Calculated properties

LAK on r2SCAN geometries predicts that an O atom (bonded to 1 In, 1 Ga and 1 Zn; 3.98 Å from the defect) at interstitial H (charge +1; as a hydroxyl; nearest metals Zn at 2.5 Å, In at 2.6 Å, Zn at 2.6 Å, Ga at 2.7 Å and Zn at 2.9 Å) in a-InGaZnO4 at a low density of 5.53 g/cm³ (remark: such values missed their lab check; a learned potential made the glass; the structure isn't a minimum in HSE06; includes a lasting rearrangement of the glass) has a nuclear quadrupole coupling constant C_Q of ¹⁷O of 4.39 MHz. r2SCAN+rVV10//rev-vdW-DF2 gives the reaction H2O* + O* → 2 OH* on Ru(0001) (remark: not checked against measurements) a reaction energy relative to isolated adsorbed species, without coadsorbate interactions of 0.18 eV. ωB97X-D3(BJ) predicts that gaseous Mn(CO) (name: carbonylmanganese) has a harmonic vibrational wavenumber (mode 1 of 3, in increasing order) of 22 cm-1, a harmonic vibrational wavenumber (mode 2 of 3, in increasing order) of 48 cm-1 and a harmonic vibrational wavenumber (mode 3 of 3, in increasing order) of 2238 cm-1. B3LYP-D4/C-PCM predicts that the first transition state in the aqueous oxidation of the Si-Ge bond of Si(GeH3)3-GeH3 (a cluster model of SiGe) by HO2⁻ (3 further explicit waters, etchant at 1 mol/L, multistep oxidation; at this point: Si-O forms) has a Si-Ge bond distance (bond to the leaving group) of 2.392 Å, an absolute value of the imaginary frequency of 85 cm-1, a bond-forming Si–O distance of 2.317 Å and an angle between the forming bond and the leaving-group bond of 84 degrees.